First-principles data

SG4 run on InAlPAs [P-4m2] finished: formation energy from the elements = -0.27 eV atom⁻¹
HSE06 run on AlIn2As3 [P6322] finished: formation energy from the elements = -0.08 eV atom⁻¹
LDA run on Ca2CuInS4 [I-42m] (remark: doubtful: it includes the strain energy of another functional's geometry) finished: formation energy from the elements = -1.22 eV atom⁻¹
revTPSS run on Ti2HgBr4 [C2/m] (remark: doubtful: it includes the strain energy of another functional's geometry) finished: formation energy from the elements = -1.05 eV atom⁻¹
LDA run on Ag2GaBSSe3 [P1] finished: formation energy from the elements = -0.29 eV atom⁻¹
r2SCAN+D3(BJ) run on SrV2PdSe8 [P-3] finished: formation energy from the elements = -0.69 eV atom⁻¹
LDA run on Ag2Zn2In2Te3Se3 [P1] (remark: doubtful: it includes the strain energy of another functional's geometry) finished: formation energy from the elements = -0.32 eV atom⁻¹
LDA run on Hg4SeS2Te [Pm] finished: formation energy from the elements = -0.18 eV atom⁻¹
r2SCAN+SOC run on TaRuCu [I4mm] finished: formation energy from the elements = -0.21 eV atom⁻¹
r²SCAN run on CdHg2SSe2 [Cmc21] finished: formation energy from the elements = -0.42 eV atom⁻¹
HSE06 run on BaSrBiSbO6 [R3] finished: formation energy from the elements = -2.03 eV atom⁻¹
PBEsol run on InGa2P3 [Cc] finished: formation energy from the elements = -0.33 eV atom⁻¹
LDA run on D019 Ti3In [P63/mmc] finished: formation energy from the elements = -0.21 eV atom⁻¹
r²SCAN run on RuCu5 [R32] finished: formation energy from the elements = 0.21 eV atom⁻¹
PET-OMAD-S (machine-learned potential) run on Ga2AlAsSeS2 [Cm] finished: formation energy from the elements = -0.62 eV atom⁻¹
PBEsol run on Mg3Zn5Ge4 [P-43m] finished: formation energy from the elements = -0.05 eV atom⁻¹
HSE06 run on CsLiSO4 [F-43m] finished: formation energy from the elements = -2.04 eV atom⁻¹
r²SCAN run on TaAu3 [Pmmn] finished: formation energy from the elements = -0.02 eV atom⁻¹
RPA@r2SCAN run on CsSrCO3F [P-6m2] finished: formation energy from the elements = -2.60 eV atom⁻¹
PET-OMat-S (machine-learned potential) run on K2InBiI4Br2 [P1] finished: formation energy from the elements = -1.10 eV atom⁻¹
r2SCAN+D3(BJ)-ATM+SOC run on Sc6P3TeSe2 [C2/m] finished: formation energy from the elements = -1.79 eV atom⁻¹
r²SCAN run on HfTiIr2Au2Ga2 [P-4m2] finished: formation energy from the elements = -0.51 eV atom⁻¹
AM05 run on K3NbS4 [I-43m] (remark: doubtful: it includes the strain energy of another functional's geometry) finished: formation energy from the elements = -1.14 eV atom⁻¹
HSE06 run on chalcopyrite ZnSnP2 [I-42d] finished: formation energy from the elements = -0.26 eV atom⁻¹ [experiment: formation enthalpy -86.6 kJ/mol]